| crystal | space group | case | theory | result | experiment |
|---|---|---|---|---|---|
| CdZnS2 | P-4m2 | - | r2SCAN meta-GGA | lowest optical phonon at the zone centre (negative if imaginary) 71.30 cm⁻¹ | - |
| Ge$_{5}$Se$_{7}$Sn$_{3}$Te | Pm | - | DFT-LDA | lowest optical phonon at the zone centre (negative if imaginary) 28.15 cm⁻¹ | - |
| Al$_{3}$AsGa$_{2}$P$_{4}$ | R3m | - | r2SCAN meta-GGA | lowest optical phonon at the zone centre (negative if imaginary) 59.34 cm⁻¹; mean electronic relative permittivity 8.349; long-wavelength refractive index (mean over directions) 2.889; birefringence (extraordinary less ordinary index) -0.004 | - |
| 2H-tin disulfide | P-3m1 | - | PBE+D3(BJ) | lowest optical phonon at the zone centre (negative if imaginary) 199.6 cm⁻¹ | - |
| InAlO3 | Cm | - | MACE-MPA-0+D3(BJ) (machine-learned potential) | lowest optical phonon at the zone centre (negative if imaginary) 33.64 cm⁻¹ | - |
| BInN$_{2}$ | R3m | - | PET-MAD-S 1.6 (machine-learned potential) | lowest optical phonon at the zone centre (negative if imaginary) 161.5 cm⁻¹ | - |
| In$_{3}$Lu | Pm-3m | keeping the LaIn$_{3}$ lattice | r2SCAN meta-GGA | lowest optical phonon at the zone centre (negative if imaginary) 66.57 cm⁻¹ | - |
| FeLiO$_{8}$S$_{2}$ | C2/m | - | SevenNet-l3i5 (machine-learned potential) | lowest optical phonon at the zone centre (negative if imaginary) -101.0 cm⁻¹ | - |
| AgLi$_{2}$O$_{4}$Sb | P-6m2 | - | PET-MAD-S 1.6 (machine-learned potential) | lowest optical phonon at the zone centre (negative if imaginary) 19.76 cm⁻¹ | - |
| elpasolite CLYC | - | uniaxial strain ∥ [110]: -1% | DFT (PBEsol) | lowest optical phonon at the zone centre (negative if imaginary) 40.99 cm⁻¹; mean electronic relative permittivity 3.078; long-wavelength refractive index (mean over directions) 1.754 | unstrained Cs2LiYCl6 (Fm-3m): refractive index 1.81 (at 305 nm) |
| Ba$_{2}$O$_{6}$PbTi | Fm-3m | - | SevenNet-l3i5 (machine-learned potential) | lowest optical phonon at the zone centre (negative if imaginary) 55.94 cm⁻¹ | - |
| Al$_{4}$AsP$_{3}$ | Amm2 | keeping the Ga$_{4}$P$_{3}$As lattice | r2SCAN meta-GGA | lowest optical phonon at the zone centre (negative if imaginary) 91.40 cm⁻¹; mean electronic relative permittivity 7.516; long-wavelength refractive index (mean over directions) 2.741 | - |
| MgSe$_{2}$Zn | P3m1 | (0001) in-plane biaxial strain of -0.8% | vdW-DF-cx | lowest optical phonon at the zone centre (negative if imaginary) 57.84 cm⁻¹ | - |
| Ga$_{2}$SeTe | P-6m2 | P = 4 GPa | DFT-LDA | lowest optical phonon at the zone centre (negative if imaginary) 26.26 cm⁻¹ | - |
| Ag$_{3}$Pt | Pm-3m | - | CHGNet 0.3.0 (machine-learned potential) | lowest optical phonon at the zone centre (negative if imaginary) 86.36 cm⁻¹ | - |
| beta-GaS | P63/mmc | +2% biaxial strain in the (0001) plane | vdW-DF-C09 | lowest optical phonon at the zone centre (negative if imaginary) 21.05 cm⁻¹ | - |
| CuTi | P6$_{3}$/mmc | - | SevenNet-l3i5 (machine-learned potential) | lowest optical phonon at the zone centre (negative if imaginary) 69.29 cm⁻¹ | - |
| AuIn5S8 | F-43m | - | DFT (PBE) | lowest optical phonon at the zone centre (negative if imaginary) 38.73 cm⁻¹ | - |
| AcN (actinium nitride) | P6$_{3}$mc | (0001) in-plane biaxial strain of +1.5% | PET-OMat-S (machine-learned potential) | lowest optical phonon at the zone centre (negative if imaginary) 64.82 cm⁻¹ | - |
| AgBa$_{6}$In | P-6m2 | - | DFT (PBEsol) | lowest optical phonon at the zone centre (negative if imaginary) -43.92 cm⁻¹ | - |
| ScYN2 | C2/m | - | PET-OMAD-S (machine-learned potential) | lowest optical phonon at the zone centre (negative if imaginary) 135.6 cm⁻¹ | - |
| RuNi3Si8 | Cmmm | - | PET-OMat-S (machine-learned potential) | lowest optical phonon at the zone centre (negative if imaginary) 84.71 cm⁻¹ | - |
| Sc3In2N5 | R-3m | -0.75% biaxial strain in the (0001) plane | DFT (PBE) | lowest optical phonon at the zone centre (negative if imaginary) 80.72 cm⁻¹ | - |
| SnSiGe2 | P-4m2 | +2.4% uniaxial strain along [001] | PET-MAD-S 1.6 (machine-learned potential) | lowest optical phonon at the zone centre (negative if imaginary) 48.84 cm⁻¹ | - |
| O$_{5}$S$_{5}$Sb$_{4}$ | P-1 | - | SevenNet-0 (machine-learned potential) | lowest optical phonon at the zone centre (negative if imaginary) -422.9 cm⁻¹ | - |
| NaCl | P63mc | on the lattice of AgCl | DFT (PBE) | lowest optical phonon at the zone centre (negative if imaginary) 24.85 cm⁻¹ | - |
| Hg$_{4}$SeTe$_{3}$ | P-43m | keeping the Cd$_{4}$Te$_{3}$Se lattice | DFT (PBE) | lowest optical phonon at the zone centre (negative if imaginary) 11.07 cm⁻¹ | - |
| InI (indium(I) iodide) | - | atomically thin sheet | PET-OMAD-S (machine-learned potential) | lowest optical phonon at the zone centre (negative if imaginary) 23.91 cm⁻¹ | - |
| Ba$_{4}$O$_{12}$SnZr$_{3}$ | P4/mmm | (001) in-plane biaxial strain of -2% | DFT (PBEsol) | lowest optical phonon at the zone centre (negative if imaginary) 63.47 cm⁻¹ | - |
| N$_{2}$P$_{2}$Si$_{3}$ | P2$_{1}$/m | keeping the Ge$_{3}$N$_{2}$P$_{2}$ lattice | DFT (PBEsol) | lowest optical phonon at the zone centre (negative if imaginary) -66.24 cm⁻¹ | - |
| AgSi$_{3}$ | P6$_{3}$/mmc | - | MACE-MPA-0 (machine-learned potential) | lowest optical phonon at the zone centre (negative if imaginary) -58.68 cm⁻¹ | - |
| SnSi7 | Pm | +1.5% biaxial strain in the (100) plane | GFN1-xTB (tight binding) | lowest optical phonon at the zone centre (negative if imaginary) 48.62 cm⁻¹ | - |